monoclinic Sc4PSe2S (P2/m), Te at the S position, 1 in 4 by DFT-PBEsol -> N(E) within ~0.4 eV of EF 0.457 states/eV per atom
cubic Bi2Rh3S2 (I213), Se at the S position, 1 in 8 by DFT-HSE06 (remark: doubtful: the cells may differ in a second way, such as a distortion that only some of them made, so their differences needn't come from the stated change) -> N(E) within ~0.4 eV of EF 0.335 states/eV per atom
orthorhombic InAl2Cu3Y3 (Amm2) by DFT-r2SCAN -> N(E) within ~0.4 eV of EF 0.482 states/eV per atom
zeta′-SnAu5 by DFT (LDA) -> N(E) within ~0.4 eV of EF 0.285 states/eV per atom
orthorhombic B5N4P (Imm2), O at the N position (site 2 of 2), 1 in 20 by DFT-PBEsol -> N(E) within ~0.4 eV of EF 0.047 states/eV per atom
hexagonal Pt2Ir3La (P6/mmm) by r2SCAN+rVV10 -> N(E) within ~0.4 eV of EF 0.755 states/eV per atom
tetragonal RhPdBaGe2 (I-4m2), neutral Ge antisite on the Rh site, 25-atom cell by vdW-DF2 -> N(E) within ~0.4 eV of EF 0.529 states/eV per atom
hexagonal Cu3Mg2P (P63/mmc) by r2SCAN+SOC -> N(E) within ~0.4 eV of EF 0.201 states/eV per atom
monoclinic Al3Ga2Mg2 (C2/m), In at the Ga position, 1 in 8 by DFT-HSE06 -> N(E) within ~0.4 eV of EF 0.260 states/eV per atom
cubic ordered Ba0.5Sr0.5Mg2 (F-43m), neutral H interstitial, 24-atom cell by DFT (LDA) -> N(E) within ~0.4 eV of EF 0.753 states/eV per atom
trigonal Zr3HfSb2As2 (P3m1) by rMS-RPBEl -> N(E) within ~0.4 eV of EF 0.308 states/eV per atom
SrHg2In2 (I4/mmm), Cd substituting for In, 1 in 10 by DFT-PBEsol -> N(E) within ~0.4 eV of EF 0.394 states/eV per atom
Ti10CuSb5 (C2), neutral H interstitial, 32-atom cell by vdW-DF-cx -> N(E) within ~0.4 eV of EF 0.923 states/eV per atom
monoclinic CuSc2Ge2 (C2/m) by HISS -> N(E) within ~0.4 eV of EF 0.416 states/eV per atom
Ni3Si (Pm-3m), Ru substituting for Ni, 1 in 24 by r2SCAN+rVV10 -> N(E) within ~0.4 eV of EF 0.681 states/eV per atom
La5Zn2Te (I4/mcm) by DFT-r2SCAN -> N(E) within ~0.4 eV of EF 1.068 states/eV per atom